Simulation summary

At the hybrid DFT (HSE06) level, Sr2ZnP2 (Ibam) shows a theoretical energy band gap of 1.41 eV. According to r2SCAN+D4, TaNbS4 (Pmmn) has a largest local moment of 0.47 Bohr magnetons, a μ_0M of 0.00 T and an energy by which FM order is favored over the best competing order of -29 meV per magnetic atom.